Simulation summary

* PdNiGa [P4/nmm], Al_Ga, substituted fraction x = 1/8: PET-MAD-S 1.6 (machine-learned potential) substitution energy -0.4 eV
* Sr2MgRh4Ge3 [C222], Bi_Ge (4-fold site), substituted fraction x = 1/9: LDA (remark: doubtful: it includes the strain energy of another functional's geometry) substitution energy 0.7 eV
* Pt4Ag [R-3m]: r2SCAN lattice constant a 2.773 Å, lattice constant c 35.10 Å
* Li3AgLu4Te8 [P-3m1]: SCAN+rVV10 energy of formation -1.3 eV per atom
* Ba2InO3Cl [P4/nmm], (100)-oriented surface, film 4.2 angstroms in thickness: PBEsol electron affinity 3.0 eV
* YZrSb [I4/mmm]: PBEsol density of states within about 0.4 eV of the Fermi level 0.902 states/eV per atom
* Au2Ag [I4/mmm], neutral B interstitial, 27-atom cell, Ag-rich: r2SCAN (remark: doubtful) defect formation energy 1.9 eV
* BaSrNiBiO6 [I-4m2]: r2SCAN volume 13 Å³ per atom
* RuCoNiCu2Al5 [Amm2]: optB88-vdW (remark: doubtful: it includes the strain energy of another functional's geometry) energy of formation -0.5 eV per atom
* ordered Ga0.8Al0.2As0.8Sb0.2 [R3m], (11-20)-oriented surface, film 8.1 angstroms in thickness: r2SCAN+rVV10 calculated band gap 1.2 eV
* CsFe2Se3 [Cmcm], (110)-oriented surface, film 22.1 angstroms in thickness: HSE06 (remark: doubtful) work function 3.9 eV
* SrHfO3 [P4/mbm]: BLYP energy of formation -3.6 eV per atom [experimental value: SrHfO3 (monoclinic): formation enthalpy = -1783.6 kJ/mol (298 K)]
* Hf2PtSe3Te3, S_Se (site 2 of 3) in a sheet, substituted fraction x = 1/9: HISS+SOC electron affinity 4.3 eV
* NaIBr3 [P-1], (100)-oriented surface, film 11.1 angstroms in thickness: PBEsol calculated smallest direct gap 1.466 eV
* Pb4Cd3S3Se4 [Cm]: PBEsol volume 25 Å³ per atom
* Hf5C4N [Immm], (010)-oriented surface, film 6.9 angstroms in thickness: PBEsol (remark: doubtful) work function 3.5 eV
* SiP, neutral Si vacancy in a sheet, 64-atom cell, P-rich: LDA (remark: doubtful: it includes the strain energy of another functional's geometry) defect formation energy 2.6 eV
* Zr2TaS6 [C2/m], isolated sheet, layer count 2: r2SCAN+D3(BJ) density of states within about 0.2 eV of the Fermi level 0.333 states/eV per atom
* antiperovskite Fe3NiN, Pd_Ni, substituted fraction x = 1/8: PBEsol density of states within about 0.4 eV of the Fermi level 1.143 states/eV per atom, spin polarisation near the Fermi level -37.45 %, net spin moment of the cell 53.73 μB, largest spin moment on one atom 2.020 μB
* TaW2MoS8 [Cm], V_S[0] (site 4 of 8), 24 atoms/cell: GFN1-xTB (tight binding) density of states within about 0.4 eV of the Fermi level 0.121 states/eV per atom
* TiNbMnRu, (110) film, about 9 Å thick, with Co for the outermost Mn: HSE06 calculated band gap 0.0 eV
* BaCaIrGa [R3m]: r2SCAN+D3(BJ)-ATM+SOC (remark: doubtful: it includes the strain energy of another functional's geometry) energy of formation -0.5 eV per atom
* YAl3O6 [C2/c], (100)-oriented surface, film 9.6 angstroms in thickness: TM (remark: doubtful: it includes the strain energy of another functional's geometry) surface energy 2.2 J/m²
* 2H-AgAlO2, Pt_Al, substituted fraction x = 1/8: BLYP (remark: doubtful) net spin moment of the cell 0.000 μB, largest spin moment on one atom 0.000 μB